Calculated properties

* rhombohedral Na3Pu3SnS8 (sodium plutonium tin sulfide) in R-3m: r²SCAN Bader volume averaged over Na sites 9.5 Å³, Bader volume averaged over Pu sites 20.6 Å³, Bader volume averaged over Sn sites 15.3 Å³, Bader volume averaged over S sites 32.8 Å³